Calculated properties

H-terminated Si(100)-(2×1) with one H per dimer atom, reaction Si-H* + Si2Cl6 → Si-Cl* + SiH(SiCl3)Cl2 (ligand's swap with surface hydrogen; SiCl3 = trichlorosilyl), 1.18 nm² supercell / transition-state theory on rev-vdW-DF2//r²SCAN+rVV10 (remark: not checked against measurements) / common logarithm of the reaction rate in s⁻¹ per open site under 1 Torr of reactant gas at 100 °C -11.5 / common logarithm of the reaction rate in s⁻¹ per open site under 1 Torr of reactant gas at 200 °C -9.0 / common logarithm of the reaction rate in s⁻¹ per open site under 1 Torr of reactant gas at 300 °C -7.3 / common logarithm of the reaction rate in s⁻¹ per open site under 1 Torr of reactant gas at 400 °C -6.1 / base-10 log of the elementary-step rate constant, in s⁻¹, from the adsorbed initial state at 100 °C -5.3 / base-10 log of the elementary-step rate constant, in s⁻¹, from the adsorbed initial state at 200 °C -1.5